{"compound": "Mn₉Zn₃O₁₆", "space_group": "P-4m2, #115", "method": "r2SCAN meta-GGA", "remark": "the magnetic order is undecided", "net magnetic moment [μB per atom]": 0.2}
{"compound": "In₄HgAs₄Se", "space_group": "R3m, #160", "method": "r2SCAN+rVV10", "net magnetic moment [μB per atom]": 0.0}
{"compound": "Ir₂ThSi₂", "space_group": "P4/nmm, #129", "method": "r2SCAN meta-GGA", "net magnetic moment [μB per atom]": 0.0}
{"compound": "Al₇Ag₄", "space_group": "C2/m, #12", "method": "r2SCAN meta-GGA", "net magnetic moment [μB per atom]": 0.0}
{"compound": "natisite-type VLi₂SiO₅", "method": "r2SCANh", "remark": "the magnetic order is undecided", "net magnetic moment [μB per atom]": 0.0}
{"compound": "YSm₇Cs₈Ge₈Se₃₂", "space_group": "P1, #1", "method": "HSEsol", "remark": "4f moments left out", "net magnetic moment [μB per atom]": 0.0}
{"compound": "SnCu₁₆La₁₅O₄₈", "space_group": "P1, #1", "method": "r2SCAN+U", "net magnetic moment [μB per atom]": 0.0}
{"compound": "Ba6Pd2O", "space_group": "C2/c", "method": "r2SCAN meta-GGA", "remark": "the magnetic order is undecided", "net magnetic moment [μB per atom]": 0.1}
{"compound": "BaWO4", "space_group": "P21/c", "method": "HSE06 hybrid DFT", "net magnetic moment [μB per atom]": 0.0}
{"compound": "Sn₂PbIr₂", "space_group": "P6₃/mmc, #194", "method": "r2SCAN meta-GGA", "net magnetic moment [μB per atom]": 0.0}
{"compound": "CoTc₃", "space_group": "P6₃/mmc, #194", "method": "r2SCAN meta-GGA", "remark": "the magnetic order is undecided", "net magnetic moment [μB per atom]": 0.2}
{"compound": "Zn₂Rh₂B", "space_group": "Cmcm, #63", "method": "r2SCAN meta-GGA", "net magnetic moment [μB per atom]": 0.0}
{"compound": "KPtSn2", "space_group": "Cmcm", "method": "r2SCAN meta-GGA", "net magnetic moment [μB per atom]": 0.0}
{"compound": "AlV₇₂Ge₂₃N₂₄", "space_group": "Fmm2, #42", "method": "r2SCAN meta-GGA", "remark": "the magnetic order is undecided", "net magnetic moment [μB per atom]": 0.0}
{"compound": "Ga₆Zr₅Sc₅", "space_group": "Amm2, #38", "method": "r2SCAN meta-GGA", "net magnetic moment [μB per atom]": 0.0}
{"compound": "PdSnAs", "space_group": "P21/c", "method": "r2SCAN+rVV10", "net magnetic moment [μB per atom]": 0.0}
{"compound": "Cu₂Fe₃Mn₃", "space_group": "Pmmm, #47", "method": "r2SCAN meta-GGA", "remark": "the magnetic order is undecided", "net magnetic moment [μB per atom]": 1.4}
{"compound": "AgTe₅", "space_group": "P-1, #2", "method": "r2SCAN+D4", "net magnetic moment [μB per atom]": 0.0}
{"compound": "Ti₄CaBa₃O₁₂", "space_group": "I4mm, #107", "method": "r2SCAN+rVV10", "net magnetic moment [μB per atom]": 0.0}
{"compound": "SnGa₄O₇", "space_group": "Pmn2₁, #31", "method": "r2SCAN meta-GGA", "net magnetic moment [μB per atom]": 0.0}
{"compound": "Cr₈CoMg₃F₄₈", "space_group": "P-1, #2", "method": "r2SCAN+rVV10", "remark": "the magnetic order is undecided", "net magnetic moment [μB per atom]": 0.1}
{"compound": "Ta₅B₆", "space_group": "Cmmm, #65", "method": "r2SCAN meta-GGA", "net magnetic moment [μB per atom]": 0.0}
{"compound": "Sn₃CaTe₄", "space_group": "R-3m, #166", "method": "r2SCAN+rVV10", "net magnetic moment [μB per atom]": 0.0}
{"compound": "Cd₁₁VC₁₂N₂₄", "space_group": "C2/m, #12", "method": "B3LYP", "remark": "the magnetic order is undecided", "net magnetic moment [μB per atom]": 0.1}
{"compound": "RhNiSb₆", "space_group": "C2/m, #12", "method": "r2SCAN+rVV10", "net magnetic moment [μB per atom]": 0.0}
{"compound": "Ti₇ZrPb₂₄O₄₀", "space_group": "P1, #1", "method": "r2SCANh", "net magnetic moment [μB per atom]": 0.0}
{"compound": "CeRhIn5", "space_group": "P4/mmm", "method": "r2SCAN meta-GGA", "net magnetic moment [μB per atom]": 0.0}
{"compound": "Fe₂B", "space_group": "I4/mcm, #140", "method": "DFT (PBEsol)", "net magnetic moment [μB per atom]": 1.1, "expt.": "saturation moment per atom 1.27 μB (extrapolated to 0 K)"}
{"compound": "CdLiAsO₄", "space_group": "Cmcm, #63", "method": "r2SCAN+rVV10", "net magnetic moment [μB per atom]": 0.0}
{"compound": "ZnSr₇Ba₂₄O₃₂", "space_group": "R3m, #160", "method": "r2SCAN0", "net magnetic moment [μB per atom]": 0.0}
{"compound": "Nb15SiB16", "space_group": "Cmm2", "method": "r2SCAN meta-GGA", "net magnetic moment [μB per atom]": 0.0}
{"compound": "InAgCa₂", "space_group": "Pmma, #51", "method": "r2SCAN meta-GGA", "net magnetic moment [μB per atom]": 0.0}